{"compound": "Pb5Sn2S5Se2", "space_group": "#160", "method": "HSE06", "volume [Å³/atom]": 26.8}
{"compound": "lead iridium rhodium nitride (Pb2IrRhN2)", "space_group": "#47", "method": "PET-OMat-S (machine-learned potential)", "volume [Å³/atom]": 19.0}
{"compound": "barium vanadium fluoride (BaVF6)", "space_group": "#166", "method": "SevenNet-0 (machine-learned potential)", "volume [Å³/atom]": 14.9}
{"compound": "Zr-Fe-Al compound Zr2FeAl3", "space_group": "#166", "method": "r2SCAN", "volume [Å³/atom]": 17.0}